Calculated properties

- monoclinic CoFe₃O₁₆Rh₈ in #8: r2SCAN+U total magnetic moment per atom 0.04 μB per atom
- triclinic O₁₆Sr₂Te₇ in #1: DFT (r2SCAN) bulk modulus B0 28 GPa
- rhombohedral In₂Se₃ in #160, temperature: 600, bands: hse06, carriers: holes, doping: 19: AMSET without the carriers' screening of phonons (r2SCAN's bands fitted to HSE06's, with spin-orbit coupling) p-type Seebeck coefficient S (10¹⁹ cm⁻³, 600 K, AMSET) 549 uV/K, (S²σ)_max for hole doping (AMSET, T = 600 K) 13.6 μW/(cm K²), (S²σ)_max for hole doping along the highest-PF axis (AMSET, T = 600 K) 19.4 μW/(cm K²), p-type power factor anisotropy at 600 K (AMSET, best-axis peak over worst-axis value at the same doping) 10.1, maximum p-type thermoelectric figure of merit at 600 K (assumed κL) 0.64
- rhombohedral B₂IrO₆Sc in #148, temperature: 300: Boltzmann equation in r2SCAN average lattice thermal conductivity at 300 K from the Boltzmann transport equation with r2SCAN 22.57 W/m-K, smallest principal value of the lattice thermal conductivity tensor at 300 K from the Boltzmann transport equation with r²SCAN 17.12 W/m-K, max-to-min anisotropy ratio of the phonon thermal conductivity at 300 K from r²SCAN BTE calculations 1.48, ⟨Γ/ω⟩ (phonon BTE, r2SCAN, 300 K) 0.82 %, relative coherence contribution to the lattice thermal conductivity at 300 K (BTE, r2SCAN) 1.14 %